Computed values

the gas-phase reaction WCl5 + cyclo[NHSiH2NHSiH2] → W(cyclo[NSiH2NHSiH2])Cl4 + HCl, second reactant: a molecular model of a silazane ring of two Si; surface modeled: silicon nitride by transition-state theory with Eckart tunneling on ωB97M-V//ωB97X-D3(BJ) (remark: not checked against measurements; a structure keeps a stray imaginary mode; overstated, as the saddle lies below the reactants; strong spin-orbit coupling is left out) => log10 P_rxn (per collision, T = 100 °C, high-pressure limit) -3.8, log10 P_rxn (per collision, T = 200 °C, high-pressure limit) -4.2, log10 P_rxn (per collision, T = 300 °C, high-pressure limit) -4.4, log10 P_rxn (per collision, T = 400 °C, high-pressure limit) -4.5
amorphous InGaZnO4 of low density (4.75 g/cm³), Zn atom (with a share of the trapped electrons; neighbours O at 1.91 Å; nearest metal Zn at 2.35 Å; 4.54 Å from the defect) at an O vacancy holding one H (charge -1; as H on metal; the missing O was bonded to 1 In, 2 Ga and 1 Zn; nearest metals Ga at 1.9 Å, Ga at 2.2 Å, In at 2.3 Å, Ga at 2.9 Å and Zn at 3.0 Å) by r²SCAN ΔSCF (remark: not checked against measurements; a learned potential made the glass; metals trap two of the electrons, and in HSE06 such forms are almost never as stable as charge +1; without the cell's charged background, about 0.2 eV higher per unit of positive charge) => Zn 2p core-level shift (CLS) from the mean Zn binding energy in the pristine film 0.43 eV
orthorhombic NiSi (space group Pnma, orthorhombic), Vac_Ni–Mn_Ni, at the global minimum of its migration energy profile by r2SCAN (remark: a rival form or path lies close; not checked against measurements) => V_rel -2.1 Å³
Cl-adsorbed monolayer MoS2 at a coverage of 8.6 Cl nm⁻², 1.40 nm² surface cell by r²SCAN+rVV10 (remark: a rebuilt layer, which a real surface needn't reach) => pre-modification mean Bader charge, lifted surface Mo bonded to 5 added Cl 1.33 e, ⟨q_Bader⟩ after modification, lifted surface Mo bonded to 5 added Cl 2.09 e, Mo–S bond length before modification, averaged over the intact back bonds of raised surface Mo bonded to 5 added Cl 2.403 Å, average length of the intact Mo–S back bonds after surface modification (lifted surface Mo bonded to 5 added Cl) 2.484 Å
isolated neutral Ru–Xe diatomic system, lowest electronic state found, head-on collision, vs. center-of-mass energy by scalar-relativistic CCSD(T) (remark: not checked against measurements; less sure, as one determinant describes the pair poorly) => closest-approach distance at 1000 eV 0.718 Å
the reaction Ru(cod)* + O* → Ru(cyclo[CCH2CH2CHCHCH2CH2CH])* + OH* on Ru(0001), cod: 1,5-cyclooctadiene by harmonic transition-state theory on optB88-vdW//rev-vdW-DF2 (remark: the same calculation in rev-vdW-DF2 missed its lab check on barriers) => common logarithm of the rate constant of the forward reaction in s⁻¹ per site, at 200 °C and unit coverages 1.0, common logarithm of the rate constant of the forward reaction in s⁻¹ per site, at 300 °C and unit coverages 3.1, common logarithm of the rate constant of the forward reaction in s⁻¹ per site, at 400 °C and unit coverages 4.5, log10 of the reverse rate constant in s⁻¹ at 300 °C, per site at unit coverages 5.8
monoclinic Ga2O3, C_O defect, 4-fold Ga-coordinated O site, mean distance 2.01 Å, total magnetic moment 1 μB for q = -1 and 0 μB for q = -2, metastable configuration for q = -1 by HISS (remark: such values missed their lab check) => vertical photoluminescence energy for electron capture at charge -1 0.10 eV, vertical photoionization energy for electron emission from charge state -2 2.57 eV
amorphous In-Zn oxide (In:Zn = 1:5), O atom (bonded to 1 In and 3 Zn; 3.54 Å from the defect) at an O vacancy (charge +2; the missing O was bonded to 4 Zn; nearest metals Zn at 2.1 Å, Zn at 2.5 Å, Zn at 2.6 Å, Zn at 2.7 Å and Zn at 3.7 Å) by LAK on r²SCAN geometries (remark: such values missed their lab check; a learned potential made the glass; includes a lasting rearrangement of the glass) => ¹⁷O quadrupolar coupling constant C_Q 3.26 MHz
NiF2 on δ-Ni2Si(100), Ni-terminated, in the b < a < c axis setting by RPBE//rev-vdW-DF2 (remark: the same calculation in rev-vdW-DF2 missed its lab check; a pose with a barely broken bond is lower; some starts fell apart, so it may be short-lived) => adsorption energy E_ads (negative = bound) -2.01 eV, energy of formation from Ni(s), HF(g) and H2(g) 0.03 eV
GeAsSe (space group Pnna, orthorhombic), Al_i defect by r²SCAN+rVV10 (remark: this charge state isn't settled) => dNN(Al–Se) at q = +3 2.42 Å, dNN(Al–Se) at q = +1 2.47 Å, dNN(Al–Se) at q = -1 2.42 Å, dNN(Al–Se) at q = -3 2.44 Å
gas-phase dissociative electron attachment e⁻ + V(OMe) → V + OCH3⁻ by CCSD(T)//ωB97X-D3(BJ) (remark: not checked against measurements; a ground state's spin is unsure) => thermochemical threshold at 0 K 2.34 eV
4H-SiC (space group P63mc, hexagonal), Ni_Si defect, hexagonal Si site, spin moment 2 μB in charge state 0 and 3 μB in charge state -1 by r2SCAN (remark: such barriers missed their lab check, and real ones can be far lower) => classical barrier for electron capture at charge state 0 (configuration-coordinate diagram) 1.90 eV, Marcus hole-capture barrier, q = -1 0.26 eV